DFT results

Zn2Ca2AsS2Cl in No. 44 was studied in r2SCANh, where its theoretical E_gap equals 1.4 eV. CuNiPtHf in No. 216 was studied in PBEsol, where its formation enthalpy equals -0.5 eV/atom. Sr2Sn3O8 in C2/m was studied in HSE06, where its formation enthalpy equals -2.1 eV/atom. Ru2MnHf in No. 123 was studied in PBEsol, where its incompressibility equals 216 GPa.